According to r2SCAN, a Ga dangling bond (backed by three N) with added F near the interface of SiO2 on the polar faces of Al0.25Ga0.75N (in Al0.25Ga0.75N, 0.6 Å from the metal-polar Al0.25Ga0.75N(0001)/SiO2 interface (no. 1)) (remark: one site in one model; the site was built around H, so may be tight; a lower structure may be missing; the passivant also bonds to other atoms; not checked against measurements) has a binding energy (positive if bound) relative to interstitial F 4.8 Å into the Al0.25Ga0.75N (Fermi level at the VBM of Al0.25Ga0.75N) of 2.22 eV, a binding energy (positive if bound) relative to interstitial F 4.8 Å into the Al0.25Ga0.75N (Fermi level at mid-gap of Al0.25Ga0.75N) of 3.31 eV and a binding energy (positive if bound) relative to interstitial F 4.8 Å into the Al0.25Ga0.75N (Fermi level at the CBM of Al0.25Ga0.75N) of 2.79 eV.